Simulation summary

substitutional P at the SiO<sub>2</sub>/Si(001) interface, Si site, graded interface model, 1.69 x 10^14 cm^-2 by HSE06 hybrid DFT (remark: an idealized interface; this method failed its lab check) => ΔE<sub>seg</sub> (bulk Si → interface) -0.16 eV
TiTc(100) (Pm-3m)/CdTe(100) (F-43m) by r2SCAN+rVV10 with HSE06 band edges (remark: this method failed a lab check: a barrier's change between two metals on one substrate) => Schottky barrier Φ<sub>n</sub> 0.32 eV, Schottky barrier Φ<sub>p</sub> 0.97 eV
Nb<sub>3</sub>Pt on an a-HfSiO<sub>4</sub> substrate by r2SCAN with HSE06 band edges (remark: a learned potential made the glass; doubtful) => Schottky barrier Φ<sub>p</sub> 4.681 eV
Pmmn Cu3Sn(100) on P-62m Pd2Si(11-21) by r2SCAN+rVV10 => work of separation 2.68 J m⁻², shortest interfacial contact distance 2.34 Å, interfacial contact potential -0.36 eV